Q: What does vdW-DF-C09 give for C8H18N2O4 (space group C2/m) (remark: doubtful)?
A: The hole conductivity effective mass (directional harmonic mean) is 4.133 m_0.

Task: estimate the rev-vdW-DF2 result for trigonal Ga<sub>5</sub>Al<sub>3</sub>Se<sub>7</sub>S (space group P3m1, no. 156) (shear strain of +3% between the [11-20] and [0001] directions).
Answer: hole conductivity effective mass (directional harmonic mean) 0.341 m_0, strain energy per atom 0.590 meV/atom and tangential stress 0.261 GPa

Q: What does revTPSS give for trigonal Cu<sub>2</sub>GaAlO<sub>4</sub> (space group P-3m1, no. 164) (remark: doubtful)?
A: The hole conductivity effective mass (directional harmonic mean) is 3.047 m_0.

Q: What does r2SCAN+D3(BJ) give for rhombohedral CaSe (space group R-3m, no. 166)?
A: The hole conductivity effective mass (directional harmonic mean) is 1.086 m_0.

Q: What does MS2 give for tetragonal Sr<sub>2</sub>Y<sub>2</sub>O<sub>5</sub> (space group P4/mmm, no. 123) (remark: doubtful)?
A: The hole conductivity effective mass (directional harmonic mean) is 1.285 m_0.

Task: estimate the vdW-DF-C09 result for 1T-HfS<sub>2</sub> (uniaxial strain ∥ [0001]: -2%).
Answer: hole conductivity effective mass (directional harmonic mean) 0.534 m_0, strain energy per atom 1.355 meV/atom and tension-positive uniaxial stress -1.096 GPa

Q: What does GLLB-SC give for tetragonal Ga<sub>3</sub>BP<sub>4</sub> (space group I-42m, no. 121)?
A: The hole conductivity effective mass (directional harmonic mean) is 0.278 m_0.

Q: What does PBEsol give for trigonal InAlPAs (space group P3m1, no. 156) (uniaxial strain ∥ [1-100]: +1.5%)?
A: The hole conductivity effective mass (directional harmonic mean) is 0.174 m_0, the strain energy per atom is 1.462 meV/atom and the tension-positive uniaxial stress is 1.390 GPa.

Q: What does rev-vdW-DF2 give for monoclinic In<sub>2</sub>AlTeSe<sub>2</sub> (space group Cm, no. 8)?
A: The hole conductivity effective mass (directional harmonic mean) is 0.173 m_0.

Task: estimate the PBEsol+SOC result for LiYNiSn (space group F-43m).
Answer: hole conductivity effective mass (directional harmonic mean) 0.317 m_0

Q: What does rVV10 give for C3H12AlN (space group R3m) (at 2 GPa) (remark: doubtful)?
A: The hole conductivity effective mass (directional harmonic mean) is 2.414 m_0.

Task: estimate the r2SCAN+D3(BJ) result for monoclinic BiSe<sub>2</sub> (space group C2/m, no. 12) ((001) biaxial strain, ε = +0.75%).
Answer: hole conductivity effective mass (directional harmonic mean) 0.245 m_0, strain energy per atom 0.947 meV/atom and mean in-plane stress (negative in compression) 0.764 GPa

Q: What does r2SCAN+D3(BJ) give for triclinic C<sub>8</sub>H<sub>6</sub>I<sub>4</sub> (space group P-1, no. 2)?
A: The hole conductivity effective mass (directional harmonic mean) is 1.203 m_0.

Q: What does TM give for rhombohedral CsBiS<sub>2</sub> (space group R3m, no. 160) (at the lattice parameters of RbBiS<sub>2</sub>)?
A: The hole conductivity effective mass (directional harmonic mean) is 1.257 m_0.

Q: What does r2SCAN+rVV10 give for trigonal Ti<sub>2</sub>SnHfS<sub>8</sub> (space group P3m1, no. 156)?
A: The hole conductivity effective mass (directional harmonic mean) is 0.996 m_0.

Q: What does r2SCAN give for tetragonal Ag<sub>2</sub>AlGaSe<sub>4</sub> (space group I-4, no. 82) ((001) in-plane biaxial strain of +1.6%, no out-of-plane cell relaxation)?
A: The hole conductivity effective mass (directional harmonic mean) is 0.381 m_0, the strain energy per atom is 4.707 meV/atom and the mean in-plane stress (negative in compression) is 1.901 GPa.

Q: What does TASK give for monoclinic B<sub>6</sub>As<sub>5</sub>Sb (space group Pm, no. 6)?
A: The hole conductivity effective mass (directional harmonic mean) is 0.201 m_0.

Task: estimate the rVV10 result for monoclinic C<sub>2</sub>H<sub>12</sub>Ga<sub>2</sub>N<sub>2</sub> (space group P2<sub>1</sub>/c, no. 14) (shear strain of +0.75% between the [001] and [010] directions) (remark: doubtful).
Answer: hole conductivity effective mass (directional harmonic mean) 2.215 m_0

Q: What does r2SCAN give for orthorhombic Sc<sub>3</sub>Ga<sub>2</sub>Al<sub>3</sub>P<sub>8</sub> (space group Cmm2, no. 35) ((001) biaxial strain, ε = -0.8%)?
A: The hole conductivity effective mass (directional harmonic mean) is 1.357 m_0, the strain energy per atom is 0.974 meV/atom and the mean in-plane stress (negative in compression) is -0.806 GPa.

Task: estimate the HSE06 result for monoclinic C<sub>6</sub>H<sub>8</sub>Cl<sub>2</sub>N<sub>2</sub>Ni (space group P2/c, no. 13) (remark: doubtful).
Answer: hole conductivity effective mass (directional harmonic mean) 2.655 m_0

Task: estimate the PBEsol result for YS2 (space group C2/m).
Answer: hole conductivity effective mass (directional harmonic mean) 1.066 m_0, arithmetic mean of the Voigt and Reuss shear moduli 30.34 GPa, VRH Young's modulus 80.45 GPa, Hill-averaged Poisson ratio 0.326 and aggregate compressional wave velocity V<sub>P</sub> 5.540 km s⁻¹

Task: estimate the MS2 result for monoclinic MgC<sub>2</sub> (space group C2/m, no. 12).
Answer: hole conductivity effective mass (directional harmonic mean) 1.489 m_0

Task: estimate the HSE06 result for BaPbTe2 (space group P4/mmm) (remark: doubtful).
Answer: hole conductivity effective mass (directional harmonic mean) 0.264 m_0

Q: What does PBEsol give for tetragonal NaNbWO<sub>6</sub> (space group P-42<sub>1</sub>m, no. 113)?
A: The hole conductivity effective mass (directional harmonic mean) is 3.611 m_0 and the median of the energy distribution of optical transitions is 5.394 eV.